Simulation summary

Crystal & Space group & Case & Functional & Magnetic moment [μB/atom] \\
\hline
GeMnPd(10-10) slab & P-62m & film thickness 16.2 Å & DFT (PBEsol) & 1.1 \\
CoCu(11-20) slab & P-6m2 & film thickness 3.7 Å & vdW-DF-cx & 0.9 \\
MnS$_2$Zn & P4/mmm & - & DFT (PBE) & 1.2 \\
MnSi$_4$Ta(100) slab & C2/m & film thickness 11.7 Å & DFT (PBEsol) & 0.2 \\
Ga$_2$MnS$_4$ & R3m & - & PBE+D3(BJ) & 0.6 \\
Pt$_3$V(111) slab & Pm-3m & film thickness 6.8 Å & DFT (r2SCAN) & 0.3 \\
rutile MoO$_2$(100) slab & P4$_2$/mnm & film thickness 11.5 Å & DFT (PBEsol) & 0.2 \\
CuNi(110) slab & Pm-3m & film thickness 7.9 Å & DFT (PBEsol) & 0.1 \\